Calculated properties

Hf2TiPt9 [P-3m1] (-2.25% biaxial strain in the (0001) plane, other dimensions held) was studied in PET-OMAD-S (machine-learned potential) (remark: without LO-TO splitting), where its highest Γ-point phonon frequency equals 220 cm⁻¹. Within DFT (PBEsol), Ag5Sn2 [P4/mmm] (remark: without LO-TO splitting) is found to have a highest Γ-point phonon frequency of 160 cm⁻¹. γ-titanium aluminide [P4/mmm] (-3% axial strain along [001] at fixed cross-section) was studied in optB88-vdW (remark: without LO-TO splitting), where its highest Γ-point phonon frequency equals 329 cm⁻¹. NiPSr [P-6m2] was studied in AM05 (remark: without LO-TO splitting), where its highest Γ-point phonon frequency equals 335 cm⁻¹.